Relaxed structures from a DFT study of Ti at the Σ5 (210)[001] symmetric tilt grain boundary in bcc W

They can include metastable forms and reference structures, such as a clean host or a free molecule. Learned potentials proposed many of the starting structures, and made any amorphous part.

A bicrystal and its third vector (TiW145), relaxed in r2SCAN:
146
Lattice="12.676 0 0.002 0 7.0861 0.0028 0.0041 0.0105 26.4731" pbc="T T T"
W 10.754 1.758 0.149
W 0.65 1.753 0.308
W 5.545 4.138 1.033
W 2.364 4.174 1.056
W 8.752 4.186 1.052
W 11.904 4.215 1.064
W 7.129 6.47 1.432
W 4.012 6.433 1.458
W 10.299 6.396 1.518
W 0.833 6.367 1.56
W 5.563 1.448 2.295
W 8.789 1.418 2.397
W 2.383 1.401 2.48
W 11.904 1.386 2.521
W 0.799 3.535 3.138
W 10.339 3.549 3.122
W 3.967 3.55 3.104
W 7.16 3.552 3.093
W 5.57 5.705 3.705
W 8.738 5.697 3.744
W 2.398 5.686 3.768
W 11.905 5.682 3.788
W 0.814 0.699 4.533
W 3.991 0.704 4.485
W 7.151 0.707 4.46
W 10.317 0.703 4.515
W 2.398 2.839 5.238
W 5.569 2.841 5.185
W 8.739 2.84 5.21
W 11.907 2.842 5.262
W 0.814 4.97 5.916
W 3.983 4.968 5.883
W 7.151 4.969 5.873
W 10.321 4.97 5.902
W 5.569 0.005 6.578
W 8.736 0.002 6.601
W 2.399 7.086 6.629
W 11.907 7.084 6.654
W 3.985 2.119 7.336
W 7.152 2.119 7.316
W 0.814 2.121 7.359
W 10.319 2.121 7.354
W 5.569 4.248 7.971
W 2.402 4.252 8.023
W 8.734 4.251 7.994
W 11.905 4.25 8.049
W 3.975 6.389 8.719
W 7.151 6.395 8.709
W 10.331 6.389 8.747
W 0.814 6.386 8.773
W 5.559 1.41 9.442
W 2.393 1.397 9.491
W 8.742 1.404 9.46
W 11.914 1.389 9.527
W 0.82 3.546 10.136
W 4.001 3.549 10.111
W 7.141 3.53 10.105
W 10.305 3.547 10.128
W 5.555 5.69 10.709
W 8.731 5.677 10.745
W 2.45 5.677 10.845
W 11.901 5.652 10.934
W 3.97 0.715 11.711
W 0.794 0.631 11.801
Ti 7.157 0.688 11.775
W 10.334 0.683 11.759
W 2.409 2.935 12.184
W 5.549 2.9 12.184
W 8.723 2.919 12.19
W 11.886 2.965 12.201
W 7.036 5.255 12.893
W 4.469 5.4 13.106
W 9.536 5.451 13.221
W 1.944 5.36 13.391
W 12.035 5.353 13.543
W 0.777 2.895 14.302
W 3.924 2.937 14.289
W 7.136 2.937 14.265
W 10.321 2.933 14.296
W 5.538 0.656 14.698
W 8.691 0.686 14.727
W 2.381 0.714 14.755
W 11.859 0.741 14.799
W 7.118 5.67 15.518
W 3.898 5.693 15.641
W 10.299 5.706 15.713
W 0.779 5.725 15.759
W 5.522 3.56 16.33
W 8.714 3.562 16.342
W 2.343 3.563 16.362
W 11.883 3.576 16.377
W 0.776 1.431 17.028
W 3.945 1.415 16.986
W 7.113 1.406 16.953
W 10.285 1.424 17.011
W 5.532 6.402 17.7
W 8.691 6.406 17.721
W 2.365 6.407 17.752
W 11.867 6.41 17.772
W 3.943 4.27 18.448
W 7.114 4.27 18.418
W 0.776 4.269 18.502
W 10.284 4.272 18.476
W 2.36 2.139 19.141
W 5.531 2.14 19.111
W 8.699 2.142 19.124
W 11.868 2.141 19.155
W 3.945 0.019 19.841
W 7.115 0.017 19.817
W 0.775 0.027 19.894
W 10.283 0.025 19.87
W 2.36 4.989 20.589
W 5.53 4.99 20.556
W 8.698 4.992 20.572
W 11.868 4.991 20.602
W 3.946 2.859 21.233
W 7.114 2.862 21.211
W 0.775 2.862 21.289
W 10.28 2.862 21.265
W 5.531 0.72 21.939
W 2.352 0.723 21.989
W 8.704 0.724 21.962
W 11.868 0.729 22.014
W 3.947 5.706 22.703
W 7.115 5.702 22.685
W 10.283 5.718 22.73
W 0.773 5.725 22.766
W 5.543 3.554 23.335
W 2.377 3.57 23.368
W 8.68 3.569 23.351
W 11.861 3.572 23.381
W 3.96 1.42 23.989
W 7.115 1.406 23.954
W 10.228 1.44 24.085
W 0.787 1.466 24.172
W 5.516 6.386 24.908
W 2.333 6.449 25.013
W 8.722 6.417 24.958
W 11.889 6.495 25.044
W 0.803 4.16 25.438
W 3.98 4.198 25.416
W 7.114 4.232 25.408
W 10.269 4.204 25.421
W 5.664 1.775 26.155
W 8.234 1.774 26.339
W 3.156 1.672 26.468
